Simulation summary

MACE-MPA-0 (machine-learned potential) run on Cu3AgPt (space group R3m) finished: E_form = 0.00 eV per atom
DFT (PBEsol) run on InAg2YH8 (space group I-4) finished: E_form = 0.05 eV per atom
DFT (PBEsol) run on TiNbN2 (space group C2/m) finished: E_form = -1.80 eV per atom
SevenNet-l3i5 (machine-learned potential) run on Al5Mg2 (space group I4/mmm) finished: E_form = 0.01 eV per atom
DFT (r2SCAN) run on Ti2HfBa3O9 (space group Cmmm) finished: E_form = -3.48 eV per atom
TPSS run on MoIr (space group P-3m1) (remark: doubtful: it includes the strain energy of another functional's geometry) finished: E_form = 0.11 eV per atom
vdW-DF-cx run on Zr2CN (space group C2/m) (remark: doubtful: it includes the strain energy of another functional's geometry) finished: E_form = -1.54 eV per atom
DFT (PBE) run on FeMnSc2O6 (space group R3) finished: E_form = -2.48 eV per atom
DFT (r2SCAN) run on MoCrC2 (space group R-3m) (remark: doubtful: it includes the strain energy of another functional's geometry) finished: E_form = 0.04 eV per atom
DFT (PBEsol) run on CrWNb2N2 (space group P4mm) finished: E_form = -0.89 eV per atom
rSCAN run on SiO2 (space group I41/amd) (remark: doubtful: it includes the strain energy of another functional's geometry) finished: E_form = -2.75 eV per atom; vs measured: SiO2 (alpha, P3121): formation enthalpy -3.1471 eV/atom (298 K)
DFT (PBE) run on Ge3Sn3C2 (space group R3m) finished: E_form = 0.46 eV per atom
PW91 run on Al3PAs2 (space group I-4m2) finished: E_form = -0.57 eV per atom
DFT (PBEsol) run on NbTaLi2O6 (space group P4/mmm) finished: E_form = -2.58 eV per atom
DFT (PBE) run on TaNb3C4 (space group Pm-3m) finished: E_form = -0.63 eV per atom
DFT (LDA) run on Ga2B2N3P (space group Pmm2) finished: E_form = -0.21 eV per atom
vdW-DF2 run on Ca2KRbF6 (space group Fm-3m) finished: E_form = -3.87 eV per atom
DFT (PBEsol) run on Al2Ag3Co3 (space group Fmmm) finished: E_form = 0.07 eV per atom
MACE-MPA-0+D3(BJ) (machine-learned potential) run on GaInO3 (space group R32) finished: E_form = -1.90 eV per atom
DFT (PBEsol) run on TiO2 (space group I4/m) finished: E_form = -3.12 eV per atom; vs measured: TiO2 (rutile, P42/mnm): formation enthalpy -3.261 eV/atom (298 K)
DFT (PBEsol) run on Ni3Pt2Co (space group Cm) finished: E_form = -0.03 eV per atom
PET-OMAD-S (machine-learned potential) run on ZrSi5C6 (space group P3m1) finished: E_form = -0.13 eV per atom
rev-vdW-DF2 run on Cd5SeTe4 (space group I4/mmm) finished: E_form = -0.39 eV per atom
DFT (PBEsol) run on VTaC2 (space group P4/mmm) finished: E_form = -0.54 eV per atom
DFT (PBE) run on Ta2LiKO6 (space group R3) finished: E_form = -2.64 eV per atom
DFT (PBE) run on HfTiC2 (space group P4/mmm) finished: E_form = -0.89 eV per atom
PBE+U run on Ni6PtEu2P4 (space group Pmn21) finished: E_form = -0.72 eV per atom
DFT (PBEsol) run on In3P2As (space group P3m1) finished: E_form = -0.19 eV per atom
DFT (PBEsol) run on SnMoSi (space group P3212) finished: E_form = -0.08 eV per atom
PET-MAD-S 1.6 (machine-learned potential) run on BeKN (space group Cmce) finished: E_form = -0.67 eV per atom
rVV10 run on PbBeS2 (space group P-6m2) finished: E_form = -0.59 eV per atom
DFT (PBE) run on Sc2Zn3O6 (space group R3m) (remark: doubtful: it includes the strain energy of another functional's geometry) finished: E_form = -2.41 eV per atom